DFT results

crystal & space group & system & method & remark & result \\
\hline
quartz (SiO$_{2}$) & P3$_{2}$21 & Ge$_\text{Si}$-Na$_\text{i}$ complex, charge +1, atom: O with 1 Si at 1.64 Å, 1 Ge at 1.76 Å and 1 Na at 2.39 Å, 1.8 Å from the defect & r2SCAN meta-GGA & - & ground-state Bader charge of O -1.48 e; change in O Bader charge relative to the perfect crystal 0.15 e \\
hydroxylated monoclinic ZrO$_{2}$ ($\bar{1}$11) facet with 4.5 μ-OH groups per nm² & - & surface O atom (bonded to 2 H and Zr; donating an H bond to S; 0.5 Å above the adsorbate-free surface's top heavy atom) beside reacted BuSH (split into C4H9S (on Zr) and H (on O)), surface concentration Γ = 0.75 nm⁻² & r²SCAN on r²SCAN+rVV10 geometries & other products may be lower & ground-state Bader charge of O -1.30 e; Bader charge on O in the core-hole state, including the charge of the hole -0.83 e \\
baddeleyite-type HfO$_{2}$ & - & S$_\text{O}$-H$_\text{i}$ complex, +1 charge state, on the oxygen site with 3 hafnium neighbors between 2.04 and 2.14 Å & r2SCAN meta-GGA & - & atoms-in-molecules (AIM) charge of one oxygen atom 0.9 Å from the defect's center -1.34 e; atoms-in-molecules (AIM) charge of one hafnium atom 1.9 Å from the defect's center 2.54 e; atoms-in-molecules (AIM) charge of one hafnium atom 2.4 Å from the defect's center 2.65 e; atoms-in-molecules (AIM) charge of one oxygen atom 2.6 Å from the defect's center -1.34 e; atoms-in-molecules (AIM) charge of one oxygen atom 2.8 Å from the defect's center -1.35 e; atoms-in-molecules (AIM) charge of one hafnium atom 2.9 Å from the defect's center 2.65 e \\
InGaZnO4 & P2/m & N on O's site, Ga and Zn ordered in rows, charge -1, on the O site with 2 Ga at 1.90 Å and 2 Zn at 1.99 to 2.34 Å & r2SCAN meta-GGA & - & atoms-in-molecules (AIM) charge of one oxygen atom 3.1 Å from the defect's center -1.28 e; average Bader charge of 2 O atoms 3.2 Å from the defect center -1.31 e; average Bader charge of 2 O atoms 3.3 Å from the defect center -1.31 e; atoms-in-molecules (AIM) charge of one oxygen atom 3.4 Å from the defect's center -1.31 e; atoms-in-molecules (AIM) charge of one gallium atom 3.9 Å from the defect's center 1.93 e \\
HfZrO4 & Pc & vacancy of O next to interstitial H, polar orthorhombic phase, Hf and Zr in alternate (001) planes, charge -3, on the O site with 2 Zr at 2.04 to 2.16 Å and 1 Hf at 2.13 Å & r2SCAN meta-GGA & - & average Bader charge of 2 O atoms 4.3 Å from the defect center -1.33 e \\
wurtzite ZnO & - & Ir$_\text{Zn}$ center, charge +3, atom: O with 1 Ir at 1.88 Å and 3 Zn at 2.11 to 2.18 Å, 1.9 Å from the defect & r2SCAN meta-GGA & - & ground-state Bader charge of O -1.00 e; change in O Bader charge relative to the perfect crystal 0.27 e \\
clean α-Al$_{2}$O$_{3}$(0001) surface & - & surface O atom (bonded to 5 Al; 2.2 Å below the adsorbate-free surface's top heavy atom; one of 3 alike) beside reacted Cl2 (split into Cl (on O) and Cl (on Al)), surface concentration Γ = 0.73 nm⁻² & r²SCAN on r²SCAN+rVV10 geometries & other products may be lower & ground-state Bader charge of O -1.69 e; Bader charge on O in the core-hole state, including the charge of the hole -0.99 e; initial-state O 1s CLS range over like atoms (max − min) 0.24 eV \\
0.5 ML O(3-fold hollow)/Mo(110)-(2×1) & - & O atom (bonded to C, and to 2 Mo of the surface) of intact adsorbed EtCOOH, surface concentration Γ = 0.89 nm⁻² & r²SCAN on r²SCAN+rVV10 geometries & - & ground-state Bader charge of O -1.27 e; Bader charge on O in the core-hole state, including the charge of the hole -0.79 e; increase in the adsorbate's Bader electron population with the core hole (an overestimate of the charge transfer) 0.58 \\